With r²SCAN+rVV10 fit to orders, Monte Carlo, we obtain for KCrTeSe (space group F-43m) a Curie temperature by the fit to orders of 326 K.
With r²SCAN+U fit to orders, Monte Carlo, we obtain for NaMn6O8(PO4) (space group I41/acd) (transition: Curie) a Curie temperature by the fit to orders of 213 K.
With r²SCAN+U fit to orders, Monte Carlo, we obtain for V7WO16 (space group Cm) a Curie temperature by the fit to orders of 147 K.
With r²SCAN fit to orders, Monte Carlo, we obtain for Mn3Te4 (space group Fd-3m) (transition: Curie) (remark: from a doubtful fit) a Curie temperature by the fit to orders of 496 K.
Calculations on Ca6La2NiMn3Ge4O24 (space group R-3) (transition: Curie) with r²SCAN fit to orders, Monte Carlo yield a Curie temperature by the fit to orders of 72 K.